We ran PET-OMAD-S+D3(BJ) (machine-learned potential) on SnGe3O8 (C2/m) (+2% uniaxial strain along [100]) and found that its strain energy is 1.945 meV atom⁻¹ and its σ_uniaxial (tensile > 0) is 3.239 GPa.